formula, symmetry, system, method, remark, magnetization M [μB per atom]
Mg2Ru2Sn, -, "(100) film, about 10 Å thick (on the ordered crystal's own axes), with Cd for the outermost Mg", HISS, "doubtful: the cells may be in different spin or electronic states, so their differences needn't come from the stated change", 0.17
intermetallic Y2CoZn, P4/mmm, "(110) face, 9.6 Å thick film", HSEsol, -, 0.23
CoTeMoO6, P21212, "two-dimensional (2D) nanosheet, 1-layer-thick film", r2SCAN+rVV10, not the ground state, 0.33
intermetallic Mn3Ga4, R-3m, "(10-11) face, 10.6 Å thick film", HSE06, -, 1.65
intermetallic Fe2Pd6Cu, Fmmm, "(100) face, 3.9 Å thick film", PBEsol, -, 0.94
perovskite InCrO3, -, "(001) face, 7.7 Å thick film", HISS, not the ground state, 0.60
corundum-type V2O3, R-3c, "(11-20) face, 9.5 Å thick film", HISS, -, 0.80
barium strontium chromium fluoride BaSr2CrF8, P-1, -, HISS, -, 0.33